We ran DD-r2SCAN + one-dimensional multiphonon theory with HSE06 coupling on Ni on Ti's site in anatase TiO2 (space group I41/amd) (net spin 1 μB at charge +1 and 0 μB at charge 0) (remark: the same atoms are lower as another defect; a lower electronic state was found; the host also self-traps holes; from an extrapolated curve; such values missed their lab check badly, and real capture can be far faster) and found that its hole capture cross-section σp at 300 K via direct multiphonon emission, defect charge q = 0 before capture is 7e-15 cm².

We ran LAK on r2SCAN geometries on an O atom (bonded to 3 Ga at 1.86 to 1.95 Å) in amorphous indium gallium zinc oxide with an atomic ratio of In:Ga:Zn = 1:4:1 (non-defective cell, melt-quench realization 8) (remark: such values missed their lab check; a learned potential made the glass) and found that its oxygen-17 quadrupolar coupling C_Q is 5.75 MHz.

When N2H4(ads) on F-precovered Mo(321) with an F areal density of 10.8 × 10^14 cm⁻² (1.11 nm² of surface per periodic cell) is calculated with r2SCAN+rVV10//rev-vdW-DF2 (remark: the same calculation in rev-vdW-DF2 missed its lab check on clean surfaces; the layer rearranges into a higher form than its reference, and a lower one may exist), the surface binding energy of the adsorbate, Eb (negative if bound) is -1.51 eV and the ΔΔE_ads vs. clean surface (positive = weaker binding) is 0.54 eV.

We ran rev-vdW-DF2 on the CH3C(CH)CH3* → CH3C(C)CH3* + H* step on Al-terminated D0₂₃-ZrAl3(110) (remark: not checked against measurements) and found that its surface reaction energy ΔE, each adsorbate in its own cell is 0.29 eV.

We ran r2SCAN+rVV10 on initially bare GaAs(110), after adsorbing 4.4 HCl per nm² (1.35 nm² cell) (remark: this method missed its lab check on level shifts) and found that its modification-induced vacuum level shift, measured against the potential deep inside the slab is 1.03 eV.

We ran r2SCAN with semicore states on a Ga atom (bonded to 5 O at 1.85 to 1.99 Å) in amorphous indium gallium zinc oxide with an atomic ratio of In:Ga:Zn = 2:3:1 (non-defective cell, melt-quench realization 4) (remark: such values missed their lab check; a learned potential made the glass; the sign means little, as η is near 1) and found that its C_Q(⁷¹Ga) is -8.1 MHz.

We ran PBEsol with a finer k-mesh on r2SCAN+rVV10 geometries on a polar Pca2_1 ZrO2(001) slab between the (110) faces of two molybdenum electrodes shorted together (8 cation planes thick, bcc Mo strained to fit the film, abrupt single-domain model, polarization counted from cubic fluorite, with 1/2 O removed and 1/2 F added for each outermost cation at its top interface, polarized away from the top interface) (remark: the same calculation in HSE06 missed its lab check) and found that its electron barrier Φe at the interface with negative bound polarization charge is 1.18 eV, its electron injection barrier at the electrode to which the polarization points is 1.22 eV, its EF − EV at the interface that the polarisation points away from is 2.67 eV and its p-type SBH (polarization into the interface) is 2.63 eV.

We ran r2SCAN+rVV10 on the GaS/GaS bilayer at 0° twist with its top layer translated halfway from AbbA BccB to AbbA CaaC registry (+2% in-plane biaxial strain, sites labeled bottom to top, uppercase for anions and lowercase for cations) (remark: not checked against measurements) and found that its total energy relative to the AbbA BccB-stacked bilayer is 14.95 meV per unit cell and its interlayer distance between facing atomic planes is 3.281 Å.

When Mg on the Ni site at the (011) twin boundary in MnP-type NiSi (solute at its minimum-energy site, area per solute 0.66 nm²) is calculated with DFT (r2SCAN), the distance between the magnesium solute and its closest silicon neighbor is 2.50 Å, the distance between the magnesium solute and its closest nickel neighbor is 2.53 Å, the net atomic charge of the Mg solute (Bader) is 1.60 e and the Voronoi cell volume of the Mg solute is 13.9 Å^3.

We ran r2SCAN molecular dynamics on the recoil ejection of HfF from the surface of amorphous HfO2 with 6.7 OH per nm², then modified (OH replaced by F: 5.0 per nm²) (kick along the outward normal to the group HfF as a whole with ligands that it shared with its neighbours, which has 5 Hf-O and 1 F-Hf bonds to the surface and whose Hf lies 4.36 Å below the highest atom, 1.19 nm² cell at 0 K, one trajectory after a recoil of 26.71 eV, the departing fragment being the kicked atoms with any ligands that hung on them, less any that have broken away) (remark: may be off, as the trajectory didn't conserve energy well; a learned potential made the glass) and found that its elevation gain of the departing fragment at 10.3 fs is 0.52 Å, its elevation gain of the departing fragment at 20.8 fs is 1.02 Å, its elevation gain of the departing fragment at 32.8 fs is 1.56 Å, its elevation gain of the departing fragment at 44.8 fs is 2.04 Å, its elevation gain of the departing fragment at 58.3 fs is 2.51 Å and its elevation gain of the departing fragment at 76.3 fs is 3.04 Å.

When Ge on Ga's site near the interface of amorphous Al2O3 on amorphous InGa3Zn2O8 (0.6 Å into the amorphous InGa3Zn2O8 from interface 1, at a site bonded to 4 O) is calculated with hybrid DFT (HSE06) (remark: one site in one model; one charge is only metastable; this method missed its lab check; includes rebonding), the ε_vert(0→+1) − E_VBM(a-InGa3Zn2O8) is 1.89 eV, the lattice relaxation energy following the vertical 0 → +1 transition is 2.27 eV and the 1D configuration coordinate offset ΔQ, charge states +1/0 is 6.3 amu^½ Å.

We ran DFT (r2SCAN) on a Zn atom (bonded to 4 O; 3.96 Å from the defect) at an O vacancy (charge 0; the missing O was bonded to 1 Ga and 2 Zn; nearest metals Zn at 1.6 Å, Zn at 1.6 Å, Ga at 2.4 Å, Zn at 2.7 Å and Zn at 2.8 Å) in amorphous Ga-Zn oxide (Ga:Zn = 1:5) (remark: such values missed their lab check; a learned potential made the glass) and found that its ⁶⁷Zn NMR quadrupolar coupling parameter C_Q is 22.8 MHz and its quadrupolar asymmetry parameter ηQ is 0.59.